Computed values

## hexagonal GaSe [No. 187], titanium at the gallium position (site 1 of 2), site fraction 1/16
DD-r²SCANH results
net magnetic moment of the simulation cell (spin only): 1 Bohr magnetons
largest atomic spin magnetic moment: 0.843 Bohr magnetons

## monoclinic InO4Ta [No. 12], hafnium at the tantalum position, site fraction 1/6
DFT-r2SCAN results
net magnetic moment of the simulation cell (spin only): 1 Bohr magnetons
largest atomic spin magnetic moment: 0.720 Bohr magnetons

## Rb2Cd2OSe2 [C2/m], Sb substituting for Se, 1 in 8
DFT (LDA) results
remark: doubtful
net magnetic moment of the simulation cell (spin only): 0.331 Bohr magnetons
largest atomic spin magnetic moment: 0.176 Bohr magnetons

## M-GdO4Ta, tin at the tantalum position, site fraction 1/4
DFT-r2SCAN results
net magnetic moment of the simulation cell (spin only): 27 Bohr magnetons
largest atomic spin magnetic moment: 6.927 Bohr magnetons

## chalcopyrite ZnSnP2 [I-42d], Ta substituting for Sn, 1 in 8
DFT-r2SCAN results
net magnetic moment of the simulation cell (spin only): 1 Bohr magnetons
largest atomic spin magnetic moment: 0.530 Bohr magnetons

## PtTe6V2, neutral tellurium vacancy defect (next to 1 Pt and 2 V) in a sheet, simulation box of 27 atoms
r²SCAN+D3(BJ) results
remark: doubtful
net magnetic moment of the simulation cell (spin only): 9.585 Bohr magnetons

## α-As2Te3 [No. 12], molybdenum at the arsenic position (6-fold site), with 12.5% molybdenum
r²SCAN+rVV10 results
net magnetic moment of the simulation cell (spin only): 3.001 Bohr magnetons
largest atomic spin magnetic moment: 2.271 Bohr magnetons

## Zn3V2O8 [Cmce], Zr substituting for V, 1 in 4
TM results
remark: doubtful: the moment doesn't fit the electron count, so bands are partly filled on this k-mesh
net magnetic moment of the simulation cell (spin only): 0.535 Bohr magnetons
largest atomic spin magnetic moment: 0.071 Bohr magnetons

## tetragonal Cd3Mg2Se5 [No. 119], bismuth at the selenium position (site 1 of 3), site fraction 1/25
r²SCAN+rVV10 results
net magnetic moment of the simulation cell (spin only): 1 Bohr magnetons
largest atomic spin magnetic moment: 0.292 Bohr magnetons

## monoclinic Ag2CuFrSe2 [No. 12], magnesium at the silver position, site fraction 1/8
r²SCAN+rVV10 results
remark: doubtful: the moment doesn't fit the electron count, so bands are partly filled on this k-mesh
net magnetic moment of the simulation cell (spin only): 0.889 Bohr magnetons
largest atomic spin magnetic moment: 0.093 Bohr magnetons

## Ba2LaNbO6 [C2/m], Ni substituting for Nb, 1 in 4
DFT-PBEsol results
net magnetic moment of the simulation cell (spin only): 1 Bohr magnetons
largest atomic spin magnetic moment: 0.225 Bohr magnetons

## LT-GePtTi, bismuth at the platinum position, with 25% bismuth
DFT-PBEsol results
net magnetic moment of the simulation cell (spin only): 3.092 Bohr magnetons
largest atomic spin magnetic moment: 0.580 Bohr magnetons

## ScMnO3 [P21/c], N substituting for O (site 1 of 3), 1 in 24
DFT-PBEsol results
remark: not the ground state
net magnetic moment of the simulation cell (spin only): 30.96 Bohr magnetons
largest atomic spin magnetic moment: 3.413 Bohr magnetons

## orthorhombic MnSe [No. 25], chromium at the manganese position (7-fold site), site fraction 1/12
DFT-r2SCAN results
net magnetic moment of the simulation cell (spin only): 1 Bohr magnetons
largest atomic spin magnetic moment: 4.374 Bohr magnetons

## α-BiFeO3, phosphorus at the bismuth position, site fraction 1/8
DFT-PBEsol results
net magnetic moment of the simulation cell (spin only): 0.000 Bohr magnetons
largest atomic spin magnetic moment: 3.556 Bohr magnetons

## tetragonal O3SrTi [No. 140], lutetium at the strontium position, site fraction 1/8
DFT-r2SCAN results
remark: doubtful
net magnetic moment of the simulation cell (spin only): 0.398 Bohr magnetons
largest atomic spin magnetic moment: 0.042 Bohr magnetons

## h-O3W [No. 191], silver at the tungsten position, site fraction 1/6
WC results
remark: doubtful: the moment doesn't fit the electron count, so bands are partly filled on this k-mesh
net magnetic moment of the simulation cell (spin only): 0.680 Bohr magnetons
largest atomic spin magnetic moment: 0.058 Bohr magnetons

## orthorhombic Ge3Si3Sn2 [No. 38], neutral hydrogen interstitial, simulation box of 32 atoms
DFT-PBEsol results
remark: doubtful
net magnetic moment of the simulation cell (spin only): 0.333 Bohr magnetons
largest atomic spin magnetic moment: 0.020 Bohr magnetons

## monoclinic BaCeI4 [No. 15], lanthanum at the barium position, site fraction 1/4
DFT-PBEsol results
net magnetic moment of the simulation cell (spin only): 5.711 Bohr magnetons
largest atomic spin magnetic moment: 1.093 Bohr magnetons
DOS near E_F (about ±0.4 eV): 1.648 states/eV per atom
spin polarization near E_F: 65.94 %

## MgCN2 [R-3m], Pd substituting for Mg, 1 in 16
DFT-r2SCAN results
net magnetic moment of the simulation cell (spin only): 1.999 Bohr magnetons
largest atomic spin magnetic moment: 1.200 Bohr magnetons

## orthorhombic Ag2BiO3 [No. 34], bromine at the oxygen position (site 1 of 3), site fraction 1/12
DFT-r2SCAN results
net magnetic moment of the simulation cell (spin only): 1 Bohr magnetons
largest atomic spin magnetic moment: 0.169 Bohr magnetons

## MnPS3 [C2/m], Sn substituting for Mn, 1 in 6
DFT (LDA) results
net magnetic moment of the simulation cell (spin only): 5 Bohr magnetons
largest atomic spin magnetic moment: 4.118 Bohr magnetons

## tetragonal NbO4V [No. 119], sulfur at the oxygen position (next to 1 Nb and 2 V), site fraction 1/20
HSEsol results
net magnetic moment of the simulation cell (spin only): 10 Bohr magnetons
largest atomic spin magnetic moment: 1.624 Bohr magnetons

## CdIn2O4 [I41/amd], Te substituting for Cd, 1 in 4
rev-vdW-DF2 results
remark: doubtful
net magnetic moment of the simulation cell (spin only): 0.109 Bohr magnetons
largest atomic spin magnetic moment: 0.041 Bohr magnetons